Calculated properties

With r²SCAN+rVV10//rev-vdW-DF2, we obtain for cyclo[CH₂CH₂CH₂CHCH]* → cyclo[CH₂CH₂CHCHCH]* + H* on the Al-terminated (100) surface of NiAl (remark: the same calculation in rev-vdW-DF2 missed its lab check) an E_a from the adsorbed reactant of 0.90 eV and an apparent activation energy relative to the gas-phase reactant of -1.03 eV.
Calculations on the third transition state in the aqueous cleavage of the Zn-O bond of Zn(OH)(H2O)2-OIn(OH)2(H2O) (a cluster model of an oxide of In, Ga, Zn or Sn, such as IGZO or ITO) by oxalic acid (3 further explicit waters, etchant at 1 mol/L, a path on which the metal first binds the new group; at this point: Zn-O breaks) with ωB97M-V/SMD//B3LYP-D4 yield an IAO charge on the central Zn atom of 1.56 e and an IAO charge on the leaving O of -0.93 e.